Simulation summary

## AgCo2Te4 (Fd-3m)
r²SCAN results
magnetic moment: 0.00 μB per atom

## RbTlS2 (I4/mcm)
r²SCAN results
r2SCAN gap without the coupling: 1.81 eV

## C8H14CuN4O6 (P2_1)
r2SCAN+rVV10 results
magnetic moment: 0.03 μB per atom

## NiSn3(PO4)4 (Pm)
r2SCAN+U results
nearest neighbours (P–O): 1.49 Å
nearest neighbours (Ni–O): 1.99 Å
nearest neighbours (Sn–O): 2.00 Å

## ScPd2In3 (Pmc21)
r²SCAN results
resistivity times mean free path along worst axis: 51.7 ×10⁻¹⁶ Ω m²

## UPo3 (P21/m)
r2SCAN+rVV10 results
magnetic moment: 0.00 μB per atom

## Ti2Mo (C2/m)
r²SCAN results
mean Bader basin volume (Ti): 12.7 Å³
mean Bader basin volume (Mo): 23.8 Å³

## Zr2Ga2Al (P4/mbm)
r²SCAN results
mean Bader charge (Zr): 1.33 e
mean Bader charge (Ga): -1.70 e
mean Bader charge (Al): 0.75 e

## Y3GaS (P2_1/m)
r2SCAN+rVV10 results
plasma frequency: 2.24 eV
rms Fermi velocity: 3.17 ×10⁵ m/s
resistivity times mean free path: 34.1 ×10⁻¹⁶ Ω m²
lowest plasma frequency: 1.41 eV
highest plasma frequency: 3.20 eV
resistivity times mean free path along best axis: 17.9 ×10⁻¹⁶ Ω m²

## Sr6Ag2In (Immm)
r²SCAN results
states at the Fermi level: 0.69 per eV per atom

## Fe2GeO5 (Cmcm)
HSE06 results
calculated band gap: 3.61 eV

## BiSbTeO6 (P-31c)
r²SCAN results
energy above hull: 169 meV/atom
cohesive energy: 3.88 eV/atom
density: 7.09 g/cm³
formation energy with spin-orbit coupling: -1.122 eV/atom

## SrInAlS4 (Cmcm)
r2SCAN+rVV10 results
distance to the next valence band: 0.13 eV

## La2CuCoO6 (P2_1/c)
r2SCAN+U results
hole mass (along a): 0.42 m_e
hole mass (along b): 0.44 m_e
hole mass (normal to the ab plane): 8.0 m_e

## Nb12Au3Al (Pmmm)
r²SCAN results
calculated band gap: 0.00 eV

## C12H16Cl2N2Si (P-1)
r2SCAN + spin-orbit coupling results
valence spin splitting: 0.00 meV
valence spin splitting coefficient α: 0.00 eV Å
conduction spin splitting: 0.00 meV
conduction spin splitting coefficient α: 0.00 eV Å

## CaPtBi (Pnma)
r²SCAN results
interband ε2 (0.5 eV): 19
interband ε2 (0.75 eV): 14
interband ε2 (1 eV): 19
interband ε2 (1.25 eV): 16
interband ε2 (1.5 eV): 19
interband ε2 (2 eV): 16

## VPt6Sn (P4/mmm)
r²SCAN results
elastic constant (C11): 322 GPa
elastic constant (C12): 194 GPa
elastic constant (C13): 191 GPa
elastic constant (C33): 310 GPa
elastic constant (C44): 83.3 GPa
elastic constant (C66): 99.6 GPa

## Zr2NiRh (Amm2)
r²SCAN results
nearest neighbours (Zr–Ni): 2.71 Å
nearest neighbours (Zr–Rh): 2.72 Å

## Fe3PtAs8 (P2/m)
r²SCAN results
log moment slope with log volume: 3.55
hydrostatic bulk modulus: 94.5 GPa

## CsTl2BS3 (P2_1/m)
r2SCAN+rVV10 results
calculated least direct gap: 2.16 eV
calculated band gap with spin-orbit coupling: 1.87 eV

## CrPd14Te (P4/mmm)
r²SCAN results
nearest neighbours (Cr–Pd): 2.75 Å
nearest neighbours (Pd–Pd): 2.76 Å
nearest neighbours (Pd–Te): 2.78 Å

## RbMgInAs2 (C2/m)
r2SCAN+rVV10 results
electrons per atom (filled shells, Rb 4p): 6.0
band centre from the valence band top (filled shells, Rb 4p): -11.50 eV
electrons per atom (filled shells, In 5s): 1.1
band centre from the valence band top (filled shells, In 5s): -5.71 eV
electrons per atom (filled shells, In 5p): 1.8
electrons per atom (filled shells, As 4s): 1.7

## Mg3Rh4Sb (R-3m)
r²SCAN results
reflectance (450 nm): 51 %
reflectance (550 nm): 53 %
reflectance (633 nm): 54 %
reflectance (650 nm): 55 %

## Cs2RbCmF6 (Fm-3m)
r²SCAN results
net moment: 7 μB per formula unit
magnetisation: 0.34 T

## NaI·2H2O (P-1)
HSE06 results
calculated least direct gap: 4.96 eV
calculated band gap with spin-orbit coupling: 4.72 eV
calculated least direct gap with spin-orbit coupling: 4.72 eV

## KPuBr5 (C2/c)
r2SCAN+rVV10 results
formation energy: -1.67 eV per atom

## TaIrZn2 (Pmmn)
r²SCAN results
plasma frequency: 3.51 eV
rms Fermi velocity: 4.72 ×10⁵ m/s
resistivity times mean free path: 20.5 ×10⁻¹⁶ Ω m²
lowest plasma frequency: 3.23 eV
highest plasma frequency: 3.95 eV
resistivity times mean free path along best axis: 15.1 ×10⁻¹⁶ Ω m²

## Hf3Ni2Zn3 (P-62m)
r²SCAN results
shear modulus: 43.2 GPa
Young's modulus: 117 GPa
Poisson ratio: 0.35
density: 10.9 g/cm³
hydrostatic bulk modulus: 134 GPa
universal anisotropy index: 1.5

## CuAuSi (F-43m)
r²SCAN results
wavelength (dip in reflectance): 420 nm
reflectance (dip in reflectance): 24 %

## LaMgCuSn2 (I-4m2)
r²SCAN results
calculated band gap with spin-orbit coupling: 0.00 eV

## ordered Li3Mg0.2Cd0.8 (P4/mmm)
r²SCAN results
mean Bader basin volume (Li): 4.3 Å³
mean Bader basin volume (Mg): 63.4 Å³
mean Bader basin volume (Cd): 61.2 Å³